TiVS4 (titanium vanadium sulfide) (P2/m), 2D sheet, 1 layer; PBE+D3(BJ); energy of cleavage 0.59 J/m²
Ru-Ir compound RuIr (P-3m1); PBEsol; E_f -0.02 eV atom⁻¹
MoGeSi (Cmcm); r2SCAN (remark: doubtful: it includes the strain energy of another functional's geometry); E_f -0.26 eV atom⁻¹
ScGaN2 (P3m1); PBEsol; V/N 12.8 Å^3/atom
GeSi5N8 (I-4), O_N defect (next to 1 Ge and 2 Si), 1 in 16; LDA (remark: doubtful: it includes the strain energy of another functional's geometry); ΔE_sub -0.24 eV
In2SeS (R3m), sheet, 2 layers; PBE0@PBE; calculated VBM–CBM gap 2.49 eV
MoSiC2 (P3m1), P_C defect (next to 4 Mo), 1 in 16; PET-OMat-S (machine-learned potential); ΔE_sub -0.24 eV
Ta2NbN3 (tantalum niobium nitride) (R32), Zr_Ta defect, 1 in 8; optB88-vdW (remark: doubtful: it includes the strain energy of another functional's geometry); ΔE_sub -0.38 eV
B2NP (P3m1), (11-20) surface, 5.8 Å film; PBEsol; nearest-neighbor distance averaged over all atoms 1.568 angstrom; extent of the slab's atomic coordinates along the surface normal 5.393 angstrom; separation of the closest pair of atoms 1.444 angstrom
Li2F (lithium fluoride) (P-3m1), B_F defect, 1 in 9; PBE; unit cell dimension a 2.913 angstrom; c lattice constant 5.056 angstrom; avg. dopant–NN distance (6 neighbors) 2.196 angstrom; change in average atomic volume 1.864 %
Hf2SnS6 (hafnium tin sulfide) (C2/m), 2D sheet, 2 layers; rSCAN; electron band mass 0.46 m0
wurtzite SiGe (11-20) (P63mc), 11.9 Å film, hydrogen-capped; PBE; E_surf with the bulk solid and H2 molecules as reference states 0.244 J/m²
SiSn (R-3m), (0001) surface, 6.9 Å film, hydrogen-capped; LDA; VBM depth below vacuum 4.80 eV
Cd6SnSb (cadmium tin antimonide) (P4/mmm), Pb_Cd defect (next to 8 Cd and 2 Sb), 16.7% Pb; PBEsol; density of states within about 0.4 eV of the Fermi energy 0.416 states/eV per atom
Ge4SiC3 (11-20) (P3m1), 6.7 Å film; PW91 (remark: doubtful: it includes the strain energy of another functional's geometry); surface energy σ 0.81 J/m²
Fe-Co-Ni compound Fe2Co3Ni3 (P-4m2), Au_Co defect (next to 2 Co, 4 Fe and 6 Ni), 1 in 12; PBEsol (remark: doubtful: the average over energy may be far from the value at the Fermi level itself, and can even change the other way); spin polarization near EF -46.38 %
geikielite (magnesium titanate) (R-3); GW (G0W0@PBE); calculated VBM–CBM gap 5.76 eV [experimental value: band gap = 3.7 eV (298 K)]
WSeTe, Cl_Te defect in a sheet, 1 in 12; PBE (remark: doubtful); electron work function 3.29 eV
Zr-Ni compound Zr2Ni (I4/mcm), (101) surface plane, 10.0 Å film; r2SCAN; surface energy σ 1.86 J/m²
HfZrCN (R3m), (11-20) surface, 8.1 Å film; r2SCAN; electron work function 3.04 eV
Pt-Ni-Al compound PtNiAl3 (P3m1); PBEsol (remark: without LO-TO splitting); highest-frequency Γ mode without LO–TO splitting 383 cm^-1
Ru4PdNi3Si4 (ruthenium palladium nickel silicide) (Pm), Va_Si (q = 0) defect (next to 6 Ni, 1 Pd and 2 Ru), 24-atom cell; r2SCAN; average nearest-neighbor outward relaxation at the defect site -0.021 angstrom; maximum host-atom displacement 0.181 angstrom
Tl2SeS (Ima2); r2SCAN; mean nearest-neighbour (NN) distance of sulfur for a coordination number of 2 2.581 angstrom
orthorhombic zinc chloride (100), 6.4 Å film; PBEsol; nearest-neighbor distance averaged over all atoms 2.242 angstrom; extent of the slab's atomic coordinates along the surface normal 3.972 angstrom; separation of the closest pair of atoms 2.228 angstrom
GeSiO4 (010) (Cmmm), 9.3 Å film; PBE; EA 5.72 eV
L11 CuNi (R-3m); PBE (remark: doubtful); density of states within about 0.2 eV of the Fermi energy 0.851 states/eV per atom
beta-diniobium nitride (10-10) (P-31m), 18.2 Å film; revPBE; electron work function 3.22 eV
Mg2Cd2Se3Te (11-20) (P3m1), 4.4 Å film; r2SCAN+D3(BJ) (remark: doubtful: it includes the strain energy of another functional's geometry); surface energy σ 0.41 J/m²
WMoSe2Te2 (P-6m2), Te_W (q = 0) defect, 24-atom cell, from the pure elements; PET-MAD-S 1.6 (machine-learned potential) (remark: doubtful: it includes the strain energy of another functional's geometry); formation energy 4.52 eV
Mg2AsCl (P3m1), Se_Cl defect, under -1.2% of biaxial strain in the (0001) plane (on the ordered crystal's own axes), 1 in 9; PBEsol; calculated maximum gap around the Fermi energy 1.098 eV; calculated HOMO-LUMO gap 0.000 eV
ZrTiSi2 (zirconium titanium silicide) (Pmn21); r2SCAN; density of states within about 0.2 eV of the Fermi energy 0.266 states/eV per atom; Hill shear modulus 101.7 GPa; Hill-averaged Young's modulus 249.1 GPa
ZrSnS2Se2 (Pm), 2D sheet, 1 layer; MACE-MPA-0+D3(BJ) (machine-learned potential); energy of cleavage 0.44 J/m²